First-principles data

DFT (r2SCAN) predicts that Pt2Ag3Au2 in C2/m, monoclinic has a width of hyperbolic range of 0.00 eV and a mean interband ε2 from 800 to 2500 nm of 33.
DFT (r2SCAN) gives AcMg2In2 in I4/mmm, tetragonal a width of hyperbolic range of 0.00 eV and a mean interband ε2 from 800 to 2500 nm of 35.
DFT (r2SCAN) predicts that SrPd4Bi2 in P4_2/mnm, tetragonal has a width of hyperbolic range of 0.00 eV and a mean interband ε2 from 800 to 2500 nm of 42.
DFT (r2SCAN) gives Ba2AuIn7 in P-4m2, tetragonal a width of hyperbolic range of 0.00 eV and a mean interband ε2 from 800 to 2500 nm of 27.
DFT (r2SCAN) gives BaMgRhSi in P4/nmm, tetragonal a width of hyperbolic range of 0.00 eV and a mean interband ε2 from 800 to 2500 nm of 26.
DFT (r2SCAN) gives Sr2CaAu4Al3 in P-4m2 a width of hyperbolic range of 0.00 eV and a mean interband ε2 from 800 to 2500 nm of 46.
DFT (r2SCAN) gives ordered Ta2.5Nb2.5Rh in C2/m, monoclinic a width of hyperbolic range of 0.00 eV and a mean interband ε2 from 800 to 2500 nm of 76.
DFT (r2SCAN) gives Ca4Zn2In in R-3m, rhombohedral a width of hyperbolic range of 0.00 eV and a mean interband ε2 from 800 to 2500 nm of 40.
DFT (r2SCAN) gives RuPdAl2 in P4/mmm, tetragonal a width of hyperbolic range of 0.00 eV and a mean interband ε2 from 800 to 2500 nm of 12.
DFT (r2SCAN) predicts that VRh6Ga in P4/mmm, tetragonal has a width of hyperbolic range of 0.00 eV and a mean interband ε2 from 800 to 2500 nm of 68.
DFT (r2SCAN) predicts that RhPt3Ga2 in Pmc21 has a width of hyperbolic range of 0.00 eV and a mean interband ε2 from 800 to 2500 nm of 45.
DFT (r2SCAN) predicts that ordered PdIn0.5Al0.5 in P2_1, monoclinic has a width of hyperbolic range of 0.00 eV and a mean interband ε2 from 800 to 2500 nm of 34.
DFT (r2SCAN) gives CaPd6In in P-6m2, hexagonal a width of hyperbolic range of 0.00 eV and a mean interband ε2 from 800 to 2500 nm of 37.
DFT (r2SCAN) predicts that Hf2Ta3Ru in P63/mmc has a width of hyperbolic range of 0.00 eV and a mean interband ε2 from 800 to 2500 nm of 50.
DFT (r2SCAN) predicts that CaYCu10 in Pmmm has a width of hyperbolic range of 0.00 eV and a mean interband ε2 from 800 to 2500 nm of 33.
DFT (r2SCAN) predicts that Sr5Mg4Ag in P4/mmm, tetragonal has a width of hyperbolic range of 0.00 eV and a mean interband ε2 from 800 to 2500 nm of 16.